Computed values

## ScSeF in C2/m, No. 12
SCAN+rVV10 results
E_f: -2.88 eV/atom